Ca2HgNBi (P4/mmm, No. 123) by TM -> atomic volume 22 A^3/atom
Cu2Sc2Ba3O5S2 (I4/mmm, No. 139), -1.5% axial strain in the [001] direction by r²SCAN -> lowest q = 0 optical phonon frequency ν_opt (minus sign if imaginary) 43.66 cm⁻¹, mean high-frequency relative permittivity 5.367, direction-averaged n(0) 2.317
Ga2AlBSb4 (P3m1), +2% biaxial strain in the (0001) plane by r²SCAN -> strain perpendicular to the (0001) plane -0.644 %
AuLa3S6 (P-1, No. 2), under biaxial strain of -3.6% in the (001) plane, other dimensions fixed by GGA-PBEsol (remark: without LO-TO splitting) -> ω_max(Γ) 378 cm⁻¹
ordered Hf0.75Zr0.25O2 (P-4m2, No. 115) by HSE -> calculated smallest direct gap 6.062 eV
Ni2Pt2Co (I4mm, No. 107) by EAM (force field) -> elastic modulus C44 90.65 GPa, ν_VRH 0.371, longitudinal sound velocity v_l (polycrystalline) 4.235 km/s, transverse sound velocity v_t of the polycrystalline aggregate 1.915 km/s, θ_D^el 278.9 K
Al5P2AsBi2 (I-4m2, No. 119) by HISS -> average electron effective mass 0.31 m_0
Ti2Si (P-62m) by OFR2 -> DOS near E_F (about ±0.2 eV) 0.557 states/eV per atom
ordered GeS0.25Se0.25Te0.5 (R3m, No. 160) by GGA-PBEsol -> elastic modulus C33 55.85 GPa, elastic modulus C44 32.82 GPa, ν_VRH 0.248, longitudinal sound velocity v_l (polycrystalline) 3.809 km/s, transverse sound velocity v_t of the polycrystalline aggregate 2.204 km/s, θ_D^el 255.1 K
Al5P2As3 (I-4m2), -2% biaxial strain in the (110) plane by PBE0 -> calculated bandgap energy 2.6 eV
GaZn2Cu (Pmm2, No. 25) by HSE12s -> DOS near E_F (about ±0.2 eV) 0.202 states/eV per atom, average electron speed at the Fermi level 11.31 10⁵ m/s
Zr2NbC (Cmcm, No. 63), (010) plane strained biaxially by +1% by PET-OMat-S (machine-learned potential) -> lowest q = 0 optical phonon frequency ν_opt (minus sign if imaginary) 16.46 cm⁻¹